Computed values

Ca$_{5}$Al$_{6}$O$_{14}$ in No. 36, (111) facet
functional: r²SCAN
E$_{surf}$: 1.28 J m⁻²

Cs$_{2}$SrHgBi$_{2}$ in No. 26, (011) facet
functional: r²SCAN
remark: may be polar
E$_{surf}$: 0.25 J m⁻²

Zr$_{6}$Ta$_{2}$WTc$_{7}$C$_{8}$ in No. 25, (100) facet
functional: r²SCAN
E$_{surf}$: 1.98 J m⁻²

MgB4O7 in Cmcm, (110) surface
functional: r²SCAN+rVV10
E$_{surf}$: 0.85 J m⁻²

rhombohedral CeBi₃Ir₄O₁₄(202̄5) surface in R3̄m
functional: r²SCAN
E$_{surf}$: 1.20 J m⁻²

YAl$_{2}$Si$_{2}$ in No. 164, (0001) facet
functional: r²SCAN
E$_{surf}$: 0.88 J m⁻²

Th$_{2}$Se$_{3}$ in No. 62, (100) facet
functional: r²SCAN
E$_{surf}$: 0.78 J m⁻²

K$_{2}$MgPb in No. 63, (311) facet
functional: r²SCAN
E$_{surf}$: 0.38 J m⁻²

ReMn2GeC in P4/mmm, (210) surface
functional: r²SCAN
remark: perhaps lowered by a distortion
E$_{surf}$: 1.35 J m⁻²

Cr$_{2}$(CN$_{2}$)$_{3}$ in No. 167, (02$\bar{2}$1) facet
functional: r²SCAN
E$_{surf}$: 0.95 J m⁻²

ScW$_{2}$CoB$_{3}$ in No. 63, (010) facet
functional: r²SCAN
E$_{surf}$: 3.01 J m⁻²

NaAgSn$_{2}$F$_{10}$·2H$_{2}$O in No. 12, (10$\bar{1}$) facet
functional: r²SCAN
E$_{surf}$: 0.09 J m⁻²

AgScS$_{2}$ in No. 5, (20$\bar{3}$) facet
functional: r²SCAN
remark: perhaps lowered by a distortion
E$_{surf}$: 0.51 J m⁻²

NbV$_{2}$Ga in No. 131, (112) facet
functional: r²SCAN
E$_{surf}$: 2.07 J m⁻²

AuBe in No. 198, (201) facet
functional: r²SCAN
E$_{surf}$: 1.30 J m⁻²

Nb$_{2}$N$_{3}$ in No. 62, (201) facet
functional: r²SCAN
E$_{surf}$: 1.89 J m⁻²